{"compound": "Cu3Ge4O10(OH)2", "space_group": "P-1", "method": "r2SCAN+U+rVV10", "density [g/cm³]": 4.74, "energy above competing phases [meV/atom]": 59}
{"compound": "MnFe2Al3", "space_group": "Pmmm", "method": "r2SCAN meta-GGA", "density [g/cm³]": 5.21, "energy above competing phases [meV/atom]": 29, "cohesive energy [eV/atom]": 4.14, "states at Fermi level [per eV per atom]": 0.44}
{"compound": "Y4GeS4", "space_group": "C2/m", "method": "r2SCAN meta-GGA", "density [g/cm³]": 4.06, "energy above competing phases [meV/atom]": 13, "cohesive energy [eV/atom]": 5.68, "states at Fermi level [per eV per atom]": 0.05}
{"compound": "Ba1 Sn1 Sr1", "space_group": "Pnma, No. 62", "method": "GGA-PBEsol", "density [g/cm³]": 4.80, "energy above competing phases [meV/atom]": -15, "states at Fermi level [per eV per atom]": 0.01}
{"compound": "Al1 Ba1 Li1 Mg1 N4 Si1", "space_group": "I-4, No. 82", "method": "r2SCAN meta-GGA", "density [g/cm³]": 4.28, "energy above competing phases [meV/atom]": 139, "cohesive energy [eV/atom]": 4.75}
{"compound": "In2SiF6", "space_group": "Fm-3m", "method": "r2SCAN meta-GGA", "density [g/cm³]": 4.11, "cohesive energy [eV/atom]": 4.37}
{"compound": "Na1 Pt4 Si3", "space_group": "P4/mmm, No. 123", "method": "r2SCAN meta-GGA", "density [g/cm³]": 11.44, "energy above competing phases [meV/atom]": 14, "cohesive energy [eV/atom]": 5.45, "states at Fermi level [per eV per atom]": 0.29}
{"compound": "Ga3 Rh4 Sn1", "space_group": "P4/mmm, No. 123", "method": "r2SCAN meta-GGA", "density [g/cm³]": 10.66, "cohesive energy [eV/atom]": 4.80, "states at Fermi level [per eV per atom]": 0.311}
{"compound": "C2 Mo2 O2 W1", "space_group": "R-3m, No. 166", "method": "GGA-PBEsol", "density [g/cm³]": 9.08, "energy above competing phases [meV/atom]": 19, "states at Fermi level [per eV per atom]": 0.16}
{"compound": "ordered Cd0.25Zn0.75GaSbTe", "space_group": "R3m, No. 160", "method": "r2SCAN+rVV10", "density [g/cm³]": 5.66, "energy above competing phases [meV/atom]": 21, "cohesive energy [eV/atom]": 2.83}
{"compound": "Na1 O28 S1 Ti7 V7", "space_group": "P1, No. 1", "method": "r2SCAN+U", "density [g/cm³]": 3.66, "energy above competing phases [meV/atom]": 116}
{"compound": "Ga1 O3 Sc1", "space_group": "P63cm, No. 185", "method": "r2SCAN meta-GGA", "density [g/cm³]": 4.97, "cohesive energy [eV/atom]": 6.05}
{"compound": "Al3 Sb1 Te3", "space_group": "P-3m1, No. 164", "method": "r2SCAN+rVV10", "density [g/cm³]": 4.24, "energy above competing phases [meV/atom]": 68, "cohesive energy [eV/atom]": 3.44}
{"compound": "AlB2-type MgB2", "space_group": "P6/mmm, No. 191", "method": "r2SCAN+rVV10", "density [g/cm³]": 2.67, "energy above competing phases [meV/atom]": -34, "cohesive energy [eV/atom]": 4.99, "states at Fermi level [per eV per atom]": 0.22, "experiment": "density 2.62 g/cm³ (theoretical (X-ray) density), cohesive energy 323.3 kcal/mol (derived from the formation enthalpy)"}
{"compound": "ordered CdTe0.5S0.5", "space_group": "R3m, No. 160", "method": "r2SCAN+rVV10", "density [g/cm³]": 5.40, "energy above competing phases [meV/atom]": 52, "cohesive energy [eV/atom]": 2.66}
{"compound": "Sc4C2SbH2", "space_group": "P63/mmc", "method": "r2SCAN meta-GGA", "density [g/cm³]": 4.33, "energy above competing phases [meV/atom]": -5, "cohesive energy [eV/atom]": 5.09, "states at Fermi level [per eV per atom]": 0.23}